First-principles data

K<sub>3</sub>Sc<sub>3</sub>Te<sub>5</sub>Se (space group Cm) was studied in HSE, where its K<sub>0</sub> equals 33 GPa.